Relaxed structures from a DFT study of interstitial Mg at the threading edge (a-type) dislocation in AlN (P63mc)

They can include metastable forms and reference structures, such as a clean host or a free molecule. Learned potentials proposed many of the starting structures, and made any amorphous part.

The defect in the perfect supercell (Al336MgN336), relaxed in r2SCAN:
673
Lattice="17.088 -18.8346 0 20.1949 18.8346 0 0 0 9.9566" pbc="T T T"
Al 18.617 -14.395 0.003
Al 17.105 -11.632 0.001
Al 32.607 -0.926 0.002
Al 35.756 -0.853 0.003
Al 32.606 4.494 0.007
Mg 15.997 -16.41 1.009
N 4.668 -0.901 1.849
N 15.563 -14.394 1.853
N 18.63 -14.336 1.918
N 21.753 -14.342 1.874
N 10.869 -11.657 1.889
N 13.975 -11.66 1.89
N 17.085 -11.657 1.899
N 23.306 -11.655 1.884
N 20.205 -11.647 1.889
N 9.318 -8.968 1.884
N 12.424 -8.966 1.887
N 15.533 -8.966 1.888
N 18.641 -8.965 1.891
N 21.752 -8.962 1.887
N 24.857 -8.966 1.885
N 7.767 -6.28 1.878
N 10.873 -6.276 1.882
N 13.98 -6.276 1.885
N 17.088 -6.275 1.886
N 20.195 -6.275 1.887
N 23.303 -6.275 1.886
N 26.408 -6.277 1.886
N 29.514 -6.279 1.887
N 6.216 -3.591 1.871
N 9.322 -3.587 1.876
N 12.428 -3.586 1.881
N 15.535 -3.586 1.884
N 18.641 -3.586 1.885
N 21.748 -3.586 1.886
N 24.854 -3.586 1.887
N 27.96 -3.588 1.888
N 31.066 -3.589 1.891
N 1.548 -0.898 1.856
N 7.772 -0.897 1.87
N 10.877 -0.896 1.877
N 13.983 -0.896 1.881
N 17.088 -0.896 1.884
N 20.194 -0.896 1.885
N 23.3 -0.896 1.886
N 26.405 -0.896 1.888
N 29.512 -0.897 1.889
N 32.619 -0.896 1.9
N 35.712 -0.894 1.918
N 3.106 1.799 1.856
N 6.224 1.797 1.868
N 9.328 1.796 1.876
N 12.432 1.795 1.88
N 15.536 1.795 1.882
N 18.641 1.794 1.884
N 21.746 1.794 1.885
N 24.851 1.794 1.887
N 27.957 1.795 1.889
N 31.066 1.799 1.891
N 34.227 1.791 1.853
N 7.772 4.488 1.877
N 10.878 4.486 1.88
N 13.983 4.485 1.882
N 17.088 4.484 1.883
N 20.193 4.484 1.884
N 23.299 4.484 1.885
N 26.404 4.485 1.887
N 29.51 4.486 1.89
N 32.617 4.487 1.906
N 9.323 7.177 1.882
N 12.429 7.175 1.883
N 15.534 7.174 1.883
N 18.64 7.173 1.883
N 21.746 7.173 1.883
N 24.852 7.174 1.884
N 27.958 7.175 1.886
N 10.874 9.866 1.885
N 13.98 9.863 1.885
N 17.086 9.862 1.884
N 20.193 9.862 1.882
N 23.3 9.862 1.881
N 26.407 9.863 1.882
N 24.856 12.55 1.877
N 15.531 12.55 1.886
N 18.639 12.55 1.884
N 21.747 12.551 1.878
N 17.082 15.232 1.889
N 20.19 15.239 1.874
N 23.303 15.237 1.869
Al 1.381 0.997 2.225
Al 3.109 -1.784 2.44
Al 4.654 0.891 2.44
Al 20.203 -15.251 2.456
Al 13.959 -15.234 2.514
Al 15.53 -12.552 2.47
Al 21.756 -12.555 2.475
Al 12.417 -12.546 2.486
Al 18.663 -12.533 2.485
Al 10.869 -9.859 2.477
Al 13.979 -9.855 2.478
Al 17.087 -9.856 2.484
Al 20.202 -9.856 2.479
Al 23.305 -9.864 2.475
Al 26.409 -9.866 2.474
Al 9.318 -7.171 2.471
Al 12.425 -7.168 2.474
Al 15.534 -7.168 2.476
Al 18.642 -7.17 2.478
Al 21.75 -7.17 2.476
Al 24.855 -7.174 2.475
Al 27.961 -7.177 2.476
Al 4.661 -4.485 2.462
Al 7.766 -4.482 2.465
Al 10.873 -4.48 2.469
Al 13.98 -4.48 2.473
Al 17.088 -4.48 2.475
Al 20.194 -4.481 2.476
Al 23.301 -4.483 2.476
Al 26.406 -4.485 2.477
Al 29.512 -4.488 2.478
Al 6.213 -1.792 2.455
Al 9.321 -1.792 2.464
Al 12.428 -1.791 2.469
Al 15.534 -1.791 2.472
Al 18.64 -1.792 2.474
Al 21.746 -1.793 2.475
Al 24.851 -1.794 2.477
Al 27.956 -1.796 2.478
Al 31.06 -1.798 2.485
Al 34.167 -1.824 2.486
Al 7.77 0.897 2.461
Al 10.877 0.898 2.467
Al 13.982 0.898 2.471
Al 17.087 0.898 2.473
Al 20.192 0.898 2.474
Al 23.297 0.897 2.476
Al 26.401 0.896 2.478
Al 29.505 0.894 2.48
Al 32.617 0.898 2.471
Al 6.216 3.585 2.462
Al 9.323 3.588 2.467
Al 12.429 3.588 2.47
Al 15.534 3.588 2.472
Al 18.64 3.588 2.473
Al 21.745 3.588 2.474
Al 24.849 3.588 2.476
Al 27.953 3.589 2.478
Al 31.054 3.592 2.487
Al 7.77 6.278 2.471
Al 10.875 6.278 2.471
Al 13.981 6.277 2.472
Al 17.087 6.277 2.473
Al 20.193 6.278 2.473
Al 23.298 6.278 2.474
Al 26.403 6.28 2.475
Al 29.507 6.282 2.479
Al 12.427 8.967 2.474
Al 15.533 8.966 2.474
Al 18.64 8.967 2.473
Al 21.747 8.968 2.471
Al 24.852 8.969 2.472
Al 27.958 8.971 2.474
Al 13.978 11.654 2.476
Al 17.087 11.655 2.474
Al 20.195 11.657 2.47
Al 23.301 11.659 2.467
Al 26.408 11.659 2.469
Al 15.53 14.339 2.479
Al 18.644 14.342 2.475
Al 21.751 14.35 2.462
Al 20.202 17.036 2.456
N 16.879 -16.921 2.718
Al 17.147 -15.089 2.766
Al 35.622 0.768 2.766
N 20.199 -15.215 4.35
N 3.128 -1.817 4.329
N 4.692 0.89 4.329
N 20.169 17.022 4.35
N 13.979 -15.246 4.404
N 12.42 -12.551 4.383
N 15.518 -12.538 4.373
N 18.658 -12.521 4.385
N 21.755 -12.545 4.375
N 10.871 -9.862 4.376
N 13.975 -9.852 4.375
N 17.086 -9.856 4.381
N 23.304 -9.86 4.375
N 26.409 -9.864 4.373
N 20.201 -9.849 4.378
N 9.321 -7.174 4.37
N 12.426 -7.169 4.373
N 15.534 -7.169 4.375
N 18.641 -7.169 4.377
N 21.75 -7.168 4.376
N 24.855 -7.172 4.375
N 27.96 -7.176 4.375
N 4.667 -4.495 4.36
N 7.771 -4.486 4.364
N 10.876 -4.482 4.369
N 13.982 -4.481 4.372
N 17.088 -4.481 4.374
N 20.194 -4.481 4.375
N 23.301 -4.481 4.375
N 26.406 -4.484 4.376
N 29.51 -4.487 4.377
N 6.221 -1.797 4.356
N 9.326 -1.794 4.364
N 12.43 -1.792 4.369
N 15.536 -1.792 4.372
N 18.641 -1.792 4.374
N 21.746 -1.792 4.375
N 24.852 -1.793 4.376
N 27.956 -1.795 4.378
N 31.059 -1.797 4.382
N 34.154 -1.826 4.385
N 1.595 0.873 4.407
N 7.781 0.897 4.359
N 10.881 0.897 4.366
N 13.984 0.898 4.37
N 17.088 0.898 4.372
N 20.193 0.897 4.374
N 23.297 0.897 4.375
N 26.401 0.896 4.376
N 29.5 0.895 4.377
N 32.598 0.902 4.374
N 6.221 3.592 4.362
N 9.326 3.589 4.366
N 12.43 3.588 4.37
N 15.535 3.588 4.371
N 18.641 3.587 4.373
N 21.746 3.587 4.374
N 24.851 3.587 4.375
N 27.956 3.588 4.378
N 31.06 3.591 4.384
N 7.771 6.282 4.37
N 10.876 6.279 4.371
N 13.981 6.278 4.372
N 17.087 6.277 4.372
N 20.193 6.277 4.373
N 23.299 6.277 4.373
N 26.405 6.278 4.375
N 29.511 6.28 4.378
N 12.426 8.968 4.373
N 15.533 8.966 4.373
N 18.64 8.966 4.372
N 21.747 8.966 4.371
N 24.854 8.966 4.371
N 27.961 8.968 4.373
N 13.976 11.654 4.375
N 17.084 11.654 4.374
N 20.193 11.654 4.37
N 23.302 11.654 4.367
N 26.411 11.655 4.368
N 15.523 14.337 4.378
N 18.635 14.339 4.376
N 21.748 14.342 4.362
N 17.099 -15.09 4.604
N 35.599 0.808 4.605
Al 17.075 -17.033 4.747
Al 6.214 -3.587 4.949
Al 1.562 -0.922 4.877
Al 4.659 -0.896 4.933
Al 7.769 -0.896 4.948
Al 3.133 1.799 4.877
Al 6.223 1.791 4.944
Al 23.308 15.242 4.944
Al 15.498 -14.297 5.048
Al 18.705 -14.291 5.044
Al 21.76 -14.347 4.956
Al 10.863 -11.651 4.97
Al 17.095 -11.65 4.967
Al 23.309 -11.655 4.963
Al 13.967 -11.637 4.964
Al 20.211 -11.638 4.973
Al 9.315 -8.964 4.963
Al 12.42 -8.957 4.964
Al 15.533 -8.959 4.967
Al 18.645 -8.96 4.968
Al 21.755 -8.96 4.967
Al 24.858 -8.967 4.964
Al 7.765 -6.276 4.957
Al 10.871 -6.272 4.96
Al 13.979 -6.272 4.963
Al 17.088 -6.272 4.965
Al 20.196 -6.273 4.965
Al 23.303 -6.275 4.965
Al 26.408 -6.279 4.965
Al 29.513 -6.282 4.965
Al 9.32 -3.584 4.955
Al 12.427 -3.584 4.959
Al 15.534 -3.584 4.962
Al 18.641 -3.584 4.964
Al 21.747 -3.585 4.965
Al 24.853 -3.587 4.965
Al 27.958 -3.59 4.967
Al 31.064 -3.595 4.968
Al 35.71 -0.981 5.044
Al 10.875 -0.895 4.956
Al 13.981 -0.895 4.96
Al 17.087 -0.895 4.962
Al 20.193 -0.895 4.964
Al 23.298 -0.896 4.965
Al 26.402 -0.898 4.966
Al 29.507 -0.901 4.969
Al 32.618 -0.907 4.968
Al 9.326 1.794 4.954
Al 12.43 1.795 4.958
Al 15.535 1.795 4.961
Al 18.64 1.795 4.963
Al 21.744 1.795 4.964
Al 24.847 1.794 4.965
Al 27.948 1.794 4.967
Al 31.043 1.794 4.965
Al 34.112 1.799 5.049
Al 7.772 4.485 4.956
Al 10.876 4.485 4.958
Al 13.981 4.484 4.96
Al 17.087 4.484 4.962
Al 20.192 4.485 4.963
Al 23.297 4.485 4.964
Al 26.4 4.486 4.966
Al 29.503 4.489 4.971
Al 32.605 4.495 4.98
Al 9.323 7.175 4.961
Al 12.428 7.174 4.962
Al 15.534 7.173 4.962
Al 18.64 7.174 4.962
Al 21.745 7.175 4.962
Al 24.85 7.176 4.963
Al 27.955 7.178 4.965
Al 10.874 9.864 4.963
Al 13.979 9.861 4.964
Al 17.087 9.861 4.963
Al 20.194 9.863 4.961
Al 23.3 9.865 4.959
Al 26.406 9.866 4.96
Al 15.53 12.545 4.966
Al 18.64 12.548 4.963
Al 21.749 12.553 4.956
Al 24.856 12.553 4.955
Al 17.077 15.222 4.974
Al 20.198 15.236 4.957
N 6.217 -3.591 6.848
N 1.554 -0.994 6.754
N 4.662 -0.898 6.838
N 7.773 -0.897 6.848
N 3.192 1.842 6.754
N 6.238 1.797 6.843
N 23.311 15.225 6.844
N 17.109 -17.053 6.873
N 15.488 -14.314 6.927
N 18.676 -14.325 6.917
N 21.765 -14.336 6.858
N 10.866 -11.653 6.869
N 17.093 -11.65 6.869
N 23.308 -11.652 6.863
N 13.966 -11.639 6.864
N 20.199 -11.648 6.875
N 9.317 -8.967 6.862
N 12.42 -8.959 6.864
N 15.533 -8.962 6.868
N 18.644 -8.961 6.867
N 21.752 -8.962 6.867
N 24.857 -8.965 6.864
N 7.767 -6.279 6.857
N 10.872 -6.274 6.86
N 13.98 -6.274 6.863
N 17.088 -6.274 6.865
N 20.196 -6.274 6.865
N 23.303 -6.275 6.865
N 26.408 -6.277 6.865
N 29.513 -6.281 6.865
N 9.322 -3.587 6.854
N 12.429 -3.586 6.859
N 15.535 -3.585 6.862
N 18.642 -3.585 6.864
N 21.748 -3.585 6.864
N 24.854 -3.586 6.865
N 27.959 -3.589 6.866
N 31.064 -3.593 6.868
N 10.878 -0.896 6.855
N 13.983 -0.896 6.859
N 17.088 -0.895 6.862
N 20.194 -0.896 6.863
N 23.299 -0.896 6.864
N 26.404 -0.897 6.866
N 29.509 -0.899 6.869
N 32.617 -0.906 6.87
N 35.725 -0.939 6.918
N 9.333 1.796 6.853
N 12.433 1.795 6.858
N 15.537 1.795 6.86
N 18.641 1.794 6.862
N 21.745 1.794 6.863
N 24.848 1.795 6.865
N 27.949 1.795 6.866
N 31.044 1.796 6.865
N 34.122 1.815 6.927
N 7.777 4.489 6.855
N 10.879 4.487 6.858
N 13.983 4.485 6.86
N 17.088 4.484 6.861
N 20.193 4.484 6.862
N 23.298 4.484 6.863
N 26.402 4.485 6.865
N 29.505 4.487 6.87
N 32.602 4.495 6.879
N 9.324 7.178 6.861
N 12.429 7.175 6.861
N 15.534 7.174 6.862
N 18.64 7.173 6.862
N 21.746 7.173 6.861
N 24.852 7.173 6.862
N 27.957 7.175 6.865
N 10.874 9.866 6.863
N 13.98 9.863 6.863
N 17.086 9.862 6.863
N 20.193 9.861 6.86
N 23.3 9.861 6.859
N 26.407 9.862 6.86
N 18.637 12.548 6.863
N 21.748 12.546 6.855
N 24.858 12.546 6.854
N 15.531 12.55 6.866
N 17.08 15.238 6.875
N 20.191 15.226 6.858
Al 1.661 0.835 7.142
Al 20.222 -15.255 7.447
Al 17.089 -15.239 7.385
Al 9.318 -7.17 7.449
Al 4.665 -4.492 7.439
Al 7.767 -4.482 7.443
Al 10.873 -4.479 7.447
Al 3.11 -1.808 7.428
Al 6.215 -1.793 7.432
Al 9.322 -1.792 7.442
Al 12.428 -1.791 7.448
Al 4.675 0.902 7.428
Al 7.778 0.897 7.439
Al 10.879 0.898 7.445
Al 13.983 0.898 7.449
Al 35.724 0.893 7.385
Al 6.224 3.586 7.44
Al 9.326 3.588 7.445
Al 12.43 3.588 7.448
Al 7.771 6.279 7.449
Al 10.875 6.278 7.449
Al 21.747 8.967 7.45
Al 24.853 8.968 7.45
Al 20.195 11.656 7.449
Al 23.303 11.656 7.446
Al 26.409 11.657 7.447
Al 21.755 14.342 7.44
Al 20.216 17.021 7.447
Al 13.951 -15.23 7.483
Al 21.756 -12.552 7.454
Al 12.417 -12.542 7.459
Al 15.528 -12.507 7.452
Al 18.652 -12.544 7.488
Al 10.868 -9.856 7.454
Al 17.092 -9.853 7.456
Al 20.2 -9.857 7.459
Al 23.305 -9.863 7.454
Al 26.409 -9.866 7.452
Al 13.973 -9.845 7.455
Al 12.424 -7.164 7.452
Al 15.534 -7.166 7.454
Al 18.643 -7.168 7.455
Al 21.75 -7.17 7.455
Al 24.855 -7.174 7.454
Al 27.96 -7.177 7.454
Al 13.98 -4.479 7.451
Al 17.088 -4.479 7.453
Al 20.195 -4.481 7.454
Al 23.3 -4.483 7.455
Al 26.405 -4.486 7.455
Al 29.511 -4.49 7.456
Al 15.534 -1.791 7.451
Al 18.64 -1.791 7.452
Al 21.746 -1.793 7.454
Al 24.85 -1.794 7.455
Al 27.954 -1.798 7.456
Al 31.06 -1.804 7.457
Al 34.171 -1.809 7.488
Al 17.087 0.898 7.451
Al 20.192 0.898 7.452
Al 23.296 0.897 7.454
Al 26.397 0.896 7.455
Al 29.494 0.893 7.457
Al 32.576 0.878 7.453
Al 15.534 3.588 7.45
Al 18.64 3.588 7.451
Al 21.744 3.588 7.452
Al 24.848 3.588 7.454
Al 27.95 3.588 7.456
Al 31.051 3.589 7.46
Al 13.981 6.277 7.451
Al 17.087 6.277 7.451
Al 20.192 6.278 7.451
Al 23.298 6.278 7.452
Al 26.402 6.279 7.453
Al 29.507 6.282 7.457
Al 12.427 8.967 7.452
Al 15.533 8.966 7.452
Al 18.64 8.967 7.451
Al 27.958 8.971 7.452
Al 13.978 11.655 7.455
Al 17.086 11.654 7.454
Al 15.53 14.341 7.459
Al 18.642 14.341 7.454
N 1.889 0.703 8.97
N 17.04 -15.261 9.316
N 20.191 -15.259 9.349
N 15.525 -12.474 9.349
N 9.322 -7.175 9.349
N 4.674 -4.504 9.339
N 7.773 -4.489 9.342
N 10.876 -4.482 9.347
N 3.14 -1.845 9.33
N 6.231 -1.803 9.33
N 9.329 -1.795 9.342
N 12.432 -1.792 9.347
N 4.721 0.895 9.33
N 7.792 0.896 9.338
N 10.885 0.898 9.345
N 13.985 0.898 9.348
N 32.546 0.863 9.349
N 35.717 0.946 9.317
N 6.221 3.592 9.34
N 9.326 3.59 9.345
N 12.431 3.589 9.348
N 15.535 3.588 9.35
N 7.77 6.282 9.349
N 10.876 6.28 9.349
N 21.746 8.966 9.35
N 24.854 8.966 9.35
N 20.193 11.655 9.349
N 23.302 11.654 9.346
N 26.413 11.652 9.346
N 21.748 14.342 9.341
N 20.203 17.05 9.349
N 13.976 -15.244 9.391
N 12.425 -12.552 9.362
N 18.633 -12.565 9.386
N 21.748 -12.555 9.352
N 10.872 -9.862 9.354
N 20.194 -9.864 9.358
N 23.302 -9.864 9.354
N 26.409 -9.864 9.352
N 13.973 -9.844 9.355
N 17.092 -9.85 9.357
N 12.425 -7.166 9.351
N 15.534 -7.167 9.354
N 18.643 -7.168 9.355
N 21.748 -7.172 9.355
N 24.854 -7.174 9.354
N 27.96 -7.176 9.354
N 13.982 -4.481 9.35
N 17.088 -4.48 9.352
N 20.195 -4.481 9.354
N 23.3 -4.483 9.354
N 26.405 -4.485 9.355
N 29.51 -4.489 9.356
N 15.536 -1.792 9.35
N 18.641 -1.792 9.352
N 21.746 -1.793 9.353
N 24.851 -1.794 9.354
N 27.954 -1.797 9.356
N 31.057 -1.805 9.358
N 34.18 -1.782 9.386
N 17.089 0.898 9.351
N 20.193 0.897 9.352
N 23.297 0.897 9.353
N 26.398 0.896 9.355
N 29.491 0.893 9.357
N 18.64 3.587 9.351
N 21.746 3.587 9.352
N 24.851 3.587 9.354
N 27.956 3.587 9.357
N 31.063 3.587 9.363
N 13.981 6.279 9.35
N 17.087 6.278 9.351
N 20.193 6.277 9.351
N 23.299 6.277 9.351
N 26.406 6.278 9.353
N 29.512 6.279 9.357
N 12.427 8.969 9.352
N 15.533 8.968 9.352
N 18.64 8.967 9.351
N 27.962 8.967 9.351
N 13.979 11.658 9.354
N 17.086 11.658 9.353
N 15.532 14.35 9.359
N 18.641 14.35 9.353
Al 17.48 -17.266 9.46
Al 15.526 -14.236 9.831
Al 34.073 1.744 9.832
Al 21.749 -14.357 9.933
Al 10.864 -11.652 9.946
Al 20.199 -11.662 9.948
Al 23.304 -11.66 9.941
Al 9.315 -8.964 9.941
Al 12.418 -8.953 9.944
Al 15.535 -8.956 9.944
Al 18.648 -8.959 9.947
Al 21.751 -8.967 9.944
Al 24.856 -8.969 9.942
Al 7.766 -6.277 9.935
Al 10.87 -6.271 9.939
Al 13.98 -6.271 9.941
Al 17.089 -6.272 9.943
Al 20.197 -6.273 9.944
Al 23.302 -6.277 9.943
Al 26.407 -6.28 9.943
Al 29.513 -6.283 9.944
Al 6.217 -3.591 9.927
Al 9.321 -3.585 9.933
Al 12.427 -3.583 9.938
Al 15.534 -3.584 9.94
Al 18.641 -3.584 9.942
Al 21.747 -3.585 9.943
Al 24.853 -3.588 9.944
Al 27.958 -3.591 9.945
Al 31.063 -3.598 9.948
Al 1.599 -0.911 9.903
Al 4.674 -0.904 9.906
Al 7.773 -0.896 9.926
Al 10.877 -0.895 9.934
Al 13.982 -0.895 9.938
Al 17.088 -0.895 9.94
Al 20.193 -0.895 9.942
Al 23.298 -0.896 9.943
Al 26.402 -0.899 9.945
Al 29.505 -0.903 9.946
Al 3.142 1.761 9.903
Al 6.241 1.794 9.928
Al 9.332 1.795 9.933
Al 12.432 1.795 9.937
Al 15.535 1.795 9.939
Al 18.64 1.795 9.941
Al 21.744 1.795 9.942
Al 24.846 1.794 9.944
Al 27.943 1.794 9.947
Al 7.771 4.486 9.934
Al 10.876 4.485 9.937
Al 13.982 4.485 9.939
Al 17.087 4.485 9.94
Al 20.192 4.485 9.941
Al 23.297 4.485 9.942
Al 26.4 4.486 9.944
Al 29.503 4.488 9.947
Al 9.322 7.175 9.939
Al 12.428 7.175 9.94
Al 15.534 7.174 9.94
Al 18.64 7.174 9.94
Al 21.745 7.175 9.94
Al 24.85 7.176 9.941
Al 27.956 7.177 9.943
Al 10.874 9.864 9.942
Al 13.98 9.863 9.942
Al 17.087 9.864 9.941
Al 20.193 9.864 9.939
Al 23.299 9.864 9.938
Al 26.406 9.864 9.939
Al 24.859 12.548 9.934
Al 15.534 12.553 9.944
Al 18.642 12.555 9.941
Al 21.748 12.553 9.935
Al 17.093 15.245 9.948
Al 20.201 15.25 9.933
Al 23.314 15.224 9.929
Al 13.959 -11.622 9.95
Al 31.026 1.794 9.951
